{"formula": "C10H4Cl5NO2S", "sg": "P-1", "case": "-1% uniaxial deformation along [001]", "xc": "rVV10", "minimum optical phonon frequency ω_min at the Γ point (imaginary modes negative) [1/cm]": 35.72}
{"formula": "TiPdNi2Ge2 (titanium palladium nickel germanide)", "sg": "P4mm", "xc": "PBEsol+DMFT", "largest paramagnetic-state d-shell local moment at long times [μ_B]": 0.279, "largest instantaneous d-shell magnetic moment [μ_B]": 1.639, "quasi-particle mass in units of the bare band mass": 1.328}
{"formula": "intermetallic CrPt4Ni3", "sg": "I4/mmm", "case": "-3.6% uniaxial deformation along [001]", "xc": "HISS", "mean density of states in a window of roughly ±0.2 eV centred on EF [states/eV per atom]": 0.262, "DOS spin polarization near EF [%]": -43.60, "largest local magnetic moment (spin contribution) [μ_B]": 3.111}
{"formula": "Ge7Si6C", "sg": "R3m", "xc": "PBEsol", "cell volume per atom [Å³ per atom]": 20}
{"formula": "gadolinium ditelluride", "sg": "P4/nmm", "case": "+1% uniaxial deformation along [001]", "xc": "HSE06", "total magnetic moment per atom [μB per atom]": 2.3}
{"formula": "MgZr3N4 (magnesium zirconium nitride)", "sg": "Pm-3m", "xc": "r2SCAN", "mean density of states in a window of roughly ±0.2 eV centred on EF [states/eV per atom]": 0.162, "isotropic shear modulus μ (Hill approximation) [GPa]": 172.7, "isotropic Young's modulus in the Voigt–Reuss–Hill (VRH) scheme [GPa]": 419.4, "elastic constant C12 [GPa]": 120.8, "elastic constant C44 [GPa]": 164.8, "transverse acoustic velocity vT in polycrystalline form [km s⁻¹]": 5.241}
{"formula": "MnB2GeO6", "sg": "R-3", "case": "ferromagnetic", "xc": "r2SCAN", "cell volume per atom [Å³ per atom]": 9}
{"formula": "Mg6TeSe5", "sg": "C2/m", "xc": "PET-OMat-S (machine-learned potential)", "formation enthalpy [eV atom⁻¹]": -1.1}